First-principles data

Crystal; Space group; Method; Remark; Mixing energy relative to Pb₂SiGe₃ and Pb₂SiC₃ in the P3m1 structure [meV atom⁻¹]
Pb2SiGeC2; P3m1; rev-vdW-DF2; doubtful: it includes the strain energy of another functional's geometry; -91.08